Computed values

r2SCAN gives Fe₂PrSi₂ (space group #139) a ħω_p (intraband, unscreened) of 3.83 eV, a lowest unscreened intraband plasma energy over electric-field directions of 3.50 eV, a lowest plasmon frequency of 15.78 eV, a solar absorptance of an opaque sample of 49 %, a light transmittance τv of a 10 nm layer of 33 % and a spectral width of the hyperbolic regime of 0.00 eV.